Compound & Case & measured & Theory & Trap level Et − Ev (0/+) [eV] & Trap depth Ec − Et (0/+) [eV] \\
\hline
21R-SiC & substitutional As on the Si site (AsSi), site 3a at 0 0 0.62 & SiC (4H, P63mc): defect level below the conduction band 127 meV, or 0.127 eV (for As, donor, cubic site) & r2SCAN with HSE06 band edges & 2.67 & 0.07 \\